DFT results

amorphous ternary oxide containing indium and gallium in a mole ratio of 3 to 1, O atom (bonded to 3 In and 1 Ga; 3.94 Å from the defect) at interstitial H (charge +1; as a hydroxyl; nearest metals Ga at 2.5 Å, In at 2.5 Å, Ga at 2.7 Å, In at 2.7 Å and Ga at 3.0 Å); r2SCAN (remark: such values missed their lab check; a learned potential made the glass; includes a lasting rearrangement of the glass); quadrupole coupling C_Q of ¹⁷O: 2.39 MHz; field-gradient asymmetry η: 0.79
alpha-aluminum oxide (R-3c, No. 167), Nb_Al defect, charge 0, spin 1, about C3 symmetry, nucleus: Nb with 6 O at 2.04 to 2.13 Å, part of the defect and with the most spin; HSE06 (remark: transition-metal guests' couplings missed their lab check; the orbital term is left out, and may be large); axial ⁹³Nb hyperfine coupling b (A∥ = a + 2b): -39.2 MHz
reaction Cu(hfac)(cod)* → Cu(cyclo[CCH2CH2CHCHCH2CH2CH])(hfac)* + H* on Al-terminated θ-CuAl2(001) precovered with 13.7 H per nm², 1.83 nm² cell, cod: 1,5-cyclooctadiene, hfac: hexafluoroacetylacetonate; r2SCAN+rVV10//rev-vdW-DF2 (remark: the same calculation in rev-vdW-DF2 missed its lab check on clean surfaces' barriers; the barrier may be too high, as the path starts above the reactants' lowest state; the surface itself rearranges; the layer rearranges into a higher form than its reference, and a lower one may exist; may include a further rebuilding of the surface; a lower path, on which other bonds change too, may exist; any barrier to entering the layer is left out); energy of the transition state relative to the gas-phase reactant: -0.34 eV
Si-H scission in the SiGe cluster model Si(GeH3)3-H by H2O, assisted by H3PO4, in water, reactants plus 3 explicit H2O, etchant conc. 1 M, direct non-adduct route; B3LYP-D4/C-PCM (remark: this method missed its lab check); Gibbs energy rise at 25 °C (between the two points that set ωB97M-V's barrier): 147.8 kJ/mol
interfacial diffusion of Ru at the Mo(110)/TiN(111) coincidence interface with Ti-terminated TiN, domain-matched at 14:13 surface unit cells, 0.8° twist, TiN carrying strains of 0.2% and -2.7%; RPBE (remark: the same calculation in r2SCAN missed its lab check; an idealized interface); migration barrier of the pair of substitutional Ru and a vacancy on Mo sites (along [-111]): 1.28 eV; migration barrier of the pair of substitutional Ru and a vacancy on Mo sites (along [1-12]): 1.28 eV
yttrium and tantalum co-doped HfO2, antipolar orthorhombic phase (Pbca), at 6.25% and 6.25% of cation sites, respectively, epitaxial constraint: polar phase (001), biaxial strain +2%, orientation of lowest energy for this phase, 1 SQS, Hf28Y2Ta2O64; r2SCAN (remark: not checked against measurements); energy relative to the polar Pca21 film: -16.9 meV per formula unit
missing W atom near the interface between an amorphous HfO2 overlayer and monolayer WSe2, distance 3.2 Å from interface 1 into the WSe2 monolayer, site bonded to 6 Se atoms; HISS (remark: one site in one model; a metastable level in HSE06; the carrier is trapped on other atoms nearby; not converged with the cell's size; the same calculation in HSE06 missed its lab check); transition level above valence band of monolayer WSe2 (-2/-3): 1.17 eV
shorted metal-ferroelectric-metal structure of Pca2_1 Hf0.5Zr0.5O2(001) with W(110) as top and bottom electrodes, film of 8 cation layers, cation-ordered alloy, lattice-matched bcc W, sharp interfaces and one domain, cubic fluorite as the P = 0 reference, first metal plane of the top electrode made of Ti, P up, toward the top interface; r2SCAN+rVV10 (remark: not checked against measurements; a band edge is near the Fermi level in r2SCAN+rVV10, so carriers may spill into the film); out-of-plane zero-field polarization of the structure in the film's middle (counted from cubic fluorite): 43.0 μC/cm²; electric displacement field in the film's middle: 40.1 μC/cm²
trimolybdenum silicide (Mo3Si) (Pm-3n, No. 223), Y solute, element-rich limits at μi = μi(pure element) or where a vacancy formation energy reaches zero, other compounds neglected; optB86b-vdW on r2SCAN geometries (remark: the same calculation in r2SCAN missed its lab check); equilibrium activation energy of diffusion by Mo vacancies, from its most stable site (Mo-rich): 4.74 eV; equilibrium activation energy of diffusion by Mo vacancies, from its most stable site (Si-rich): 4.33 eV
F on O's site in amorphous Ga-Zn oxide (Ga:Zn = 5:1), at an O site originally bonded to Ga at 1.90 Å, Ga at 1.92 Å, Zn at 2.01 Å, Zn at 2.12 Å; DD-PBE0 (remark: a learned potential made the glass; not checked against measurements; one site in one model; includes a lasting rearrangement of the glass); Fermi level, counted upwards from the conduction band minimum, at which the ion takes two electrons and parts into a neutral O vacancy and a distant ion (charge +1): -0.15 eV
reaction [CH3][N]1[SiH]2[N]([CH3])[C]12[CH3]* → cyclo[C(CH3)N(CH3)SiHN(CH3)]* on Ni(111); RPBE//rev-vdW-DF2 (remark: it probably has a faster way to split; further bonds break past the saddle; the top lies below the separated reactants or products); activation barrier from the adsorbed reactant: 1.02 eV; energy of the transition state relative to the gas-phase reactant: -1.43 eV
bare anatase TiO2(101), C atom (in C8H24N4Ta; bonded to 3 H and N; C-N 1.45 Å; one of 2 alike) of the adsorbed product of the step Ta(NMe2)5 → Ta(NMe2)4* + NMe2*, coverage 0.86 per nm²; PBEsol ΔSCF on r2SCAN+rVV10 geometries (remark: its lab check passed, but had no case like this; the product may have lower forms); core-level C 1s binding energy (from the vacuum level of the adsorbate-free surface, calibrated to one measured line): 291.47 eV